Computed values

Within r2SCAN, tetragonal MgTaNbO$_{6}$ (#113) (ε$_{biax}$ = -1.5% in the (100) plane) is found to have a conduction-band effective mass of 1.66 mₑ.
Within GLLB-SC, InAl5Sb6 (P31m) (+2.4% biaxial strain in the (10-10) plane, other dimensions held) is found to have a conduction-band effective mass of 0.08 mₑ.
tetragonal Fe$_{2}$Si$_{3}$ (#116) (ε_[100] = -0.75%, uniaxial) was studied in PBEsol (remark: doubtful: the gap is so narrow that the bands may be inverted), where its conduction-band effective mass equals 2.01 mₑ.
orthorhombic AlNbO$_{4}$ (#31) was studied in PBE+rVV10L, where its conduction-band effective mass equals 1.26 mₑ.
Within PBEsol, tetragonal Ba$_{2}$PbZr$_{3}$O$_{9}$ (#123) (remark: doubtful) is found to have a conduction-band effective mass of 0.57 mₑ.
orthorhombic BN (#42) (ε_[010] = -1%, uniaxial) was studied in rev-vdW-DF2, where its conduction-band effective mass equals 0.47 mₑ.
Within PBE, pyrochlore La2Ti2O7 (Fd-3m) is found to have a conduction-band effective mass of 0.88 mₑ.
Within PBEsol, delafossite CuAlO2 (R-3m) is found to have a conduction-band effective mass of 0.69 mₑ.
Within PBEsol, ZrWO5 (Pmn21) (+2.4% biaxial strain in the (010) plane) is found to have a conduction-band effective mass of 0.54 mₑ.
cubic Mg$_{3}$ZnO$_{4}$ (#221) (under +0.75% shear between [001] and [110]) was studied in r2SCAN, where its conduction-band effective mass equals 0.30 mₑ.
tetragonal KLaTi$_{2}$O$_{6}$ (#121) was studied in r2SCAN, where its conduction-band effective mass equals 1.13 mₑ.
tetragonal BaSrHfTiO$_{6}$ (#129) (ε$_{biax}$ = -2.25% in the (001) plane) was studied in r2SCAN (remark: doubtful), where its conduction-band effective mass equals 0.69 mₑ.
monoclinic NaLiI$_{2}$O$_{6}$ (#7) was studied in PBEsol, where its conduction-band effective mass equals 0.81 mₑ.
Within r2SCAN, rhombohedral Ga$_{6}$AlP$_{3}$As$_{4}$ (#160) (ε_[11$\bar{2}$0] = -3%, uniaxial) is found to have a conduction-band effective mass of 0.29 mₑ.
A sheet of Sb2Te3 was studied in PBEsol, where its conduction-band effective mass equals 0.09 mₑ.
monoclinic NaLiAl$_{2}$O$_{4}$ (#7) (+2% biaxial strain in (100), no Poisson relaxation) was studied in PBE, where its conduction-band effective mass equals 0.45 mₑ.
Within r2SCAN, rhombohedral HfSiO$_{4}$ (#166) (+1.5% biaxial strain in (0001), no Poisson relaxation) is found to have a conduction-band effective mass of 0.65 mₑ.
InAg7O4 (P2/m) was studied in PBEsol (remark: doubtful: the gap is so narrow that the bands may be inverted), where its conduction-band effective mass equals 0.79 mₑ.
vacancy-ordered double perovskite K$_{2}$PtI$_{6}$ (#225) was studied in PBE, where its conduction-band effective mass equals 0.35 mₑ.
Within PBE, tetragonal SnSi$_{4}$C$_{5}$ (#119) (under +3.38% shear between [110] and [001]) is found to have a conduction-band effective mass of 0.30 mₑ.
monoclinic SbPO$_{5}$ (#15) was studied in LDA, where its conduction-band effective mass equals 0.67 mₑ.
Within r2SCAN, MgZn7S6Se2 (P3m1) (-3% biaxial strain in the (0001) plane) is found to have a conduction-band effective mass of 0.19 mₑ.
Within LDA, monoclinic CdSnO$_{3}$ (#12) is found to have a conduction-band effective mass of 0.13 mₑ.
orthorhombic W$_{3}$MoS$_{8}$ (#25) (ε$_{biax}$ = -1% in the (010) plane) was studied in PBE+D3(BJ) (remark: doubtful), where its conduction-band effective mass equals 0.58 mₑ.
Within PBE, monoclinic Cd$_{2}$ZnTe$_{3}$ (#8) (ε_[001] = -1%, uniaxial) is found to have a conduction-band effective mass of 0.06 mₑ.
tetragonal LiBSiSe$_{4}$ (#82) was studied in r2SCAN (remark: doubtful), where its conduction-band effective mass equals 0.50 mₑ.
A 2D slab of GaS (under an in-plane biaxial strain of +3%) was studied in PBE, where its conduction-band effective mass equals 0.20 mₑ.
Within RPBE, Ag2AlBZrO6 (R3m) is found to have a conduction-band effective mass of 0.38 mₑ.
Within LDA+U, tetragonal SiWO$_{5}$ (#107) (remark: doubtful) is found to have a conduction-band effective mass of 1.06 mₑ.
Within r2SCAN, BaSrF2Cl2 (Imma) is found to have a conduction-band effective mass of 0.56 mₑ.
Within PBE, Y2Al3BN6 (P3m1) (on the lattice of In2Al3BN6) is found to have a conduction-band effective mass of 1.59 mₑ.
Within r2SCAN, tetragonal Pb$_{4}$SSe$_{3}$ (#139) is found to have a conduction-band effective mass of 0.17 mₑ.